Relaxed structures from a DFT study of the gas-phase ligand exchange In(CH3)3 + Al(N(CH3)2)3 → In(N(CH3)2)(CH3)2 + Al(N(CH3)2)2(CH3)

They can include metastable forms and fragments. Learned potentials proposed many of the starting structures.

The products' complex (1 Al, 9 C, 27 H, 1 In and 3 N atoms, singlet), relaxed in ωB97X-D3(BJ):
41
pbc="F F F"
In -1.776 0 -0.852
C 1.464 -1.52 2.012
H 2.358 -2.072 1.673
H 1.753 -0.989 2.936
H 0.717 -2.277 2.303
C -3.426 -1.335 -0.523
H -4.349 -0.77 -0.317
H -3.606 -1.949 -1.42
H -3.246 -2.014 0.323
C -1.7 1.649 -2.228
H -2.654 1.736 -2.769
H -0.899 1.514 -2.971
H -1.52 2.6 -1.703
Al 0.831 -0.267 0.633
C -1.554 -0.157 2.206
H -1.583 -1.238 2.01
H -2.596 0.191 2.325
H -1.03 -0.006 3.167
N -0.876 0.548 1.112
C -0.837 1.985 1.4
H -0.36 2.531 0.577
H -1.856 2.391 1.539
H -0.261 2.195 2.319
C 3.36 1.057 0.707
H 3.504 0.264 1.457
H 4.154 0.936 -0.06
H 3.548 2.028 1.21
N 2.034 0.989 0.132
C 1.83 2.022 -0.853
H 0.82 1.967 -1.289
H 1.944 3.042 -0.428
H 2.551 1.951 -1.696
C -0.187 -2.612 -0.653
H -0.771 -3.065 -1.474
H -0.772 -2.721 0.271
H 0.743 -3.196 -0.531
N 0.102 -1.198 -0.919
C 0.878 -1.076 -2.156
H 1.077 -0.022 -2.385
H 0.336 -1.519 -3.012
H 1.853 -1.589 -2.072

An intermediate (1 Al, 9 C, 27 H, 1 In and 3 N atoms, singlet), relaxed in ωB97X-D3(BJ):
41
pbc="F F F"
In -1.284 -1.146 1.503
C -2.209 -3.023 1.06
H -1.748 -3.476 0.169
H -2.103 -3.726 1.899
H -3.284 -2.892 0.861
C 0.995 -1.672 0.78
H 0.943 -2.035 1.824
H 0.896 -2.555 0.132
H 2.05 -1.349 0.705
C -1.199 0.074 3.254
H -0.808 -0.491 4.113
H -0.543 0.936 3.07
H -2.201 0.445 3.518
Al 0.571 0.06 -0.303
C -1.973 1.449 -0.015
H -3.048 1.352 0.225
H -1.888 2.115 -0.893
H -1.465 1.931 0.83
N -1.37 0.14 -0.279
C -2.038 -0.518 -1.404
H -1.641 -1.532 -1.547
H -1.879 0.04 -2.344
H -3.126 -0.605 -1.23
C 2.169 0.676 -2.594
H 2.416 1.514 -1.926
H 1.772 1.103 -3.539
H 3.123 0.168 -2.85
N 1.233 -0.227 -1.96
C 0.966 -1.385 -2.779
H 0.431 -1.135 -3.72
H 1.902 -1.905 -3.073
H 0.35 -2.124 -2.241
C 1.973 1.467 1.824
H 2.007 0.454 2.255
H 1.554 2.137 2.604
H 3.022 1.792 1.658
N 1.188 1.492 0.614
C 1.084 2.827 0.068
H 0.521 2.825 -0.881
H 0.562 3.525 0.758
H 2.076 3.275 -0.147
